Calculations on 6H-perovskite Ir₂MgBa₃O₉ with r2SCAN yield a density of states at the Fermi level with spin-orbit coupling of 0.54 per eV per atom.
With HSE06, we obtain for a pair made of an Al atom occupying a Ti lattice site and a Ga atom occupying a Ti lattice site in rutile TiO₂ (P4₂/mnm) (remark: sensitive to the host's soft mode; the host may rearrange around Al_Ti–Ga_Ti(+1)) a net spin moment at charge +1 of 1 Bohr magnetons.
Calculations on Ge vacancy in Ag2CdGeTeSe3 (Cm) with r2SCAN+rVV10 with HSE06 band edges (remark: further charges may be stable) yield a number of unpaired spins in charge state +2 of 0.00, a number of unpaired spins in charge state +1 of 1 and a number of unpaired spins in charge state -1 of 1.
Calculations on the random-alloy phase of Cu₀.₉Ag₀.₁GaTe₂ (I4̄2d) with r2SCAN+rVV10 yield a ΔE_mix of 2.6 meV/atom, a symmetric Margules parameter W of 0.114 eV per shared site, a mass density of 5.99 g cm⁻³ and a relative volume deviation from Vegard's law of 0.0 %.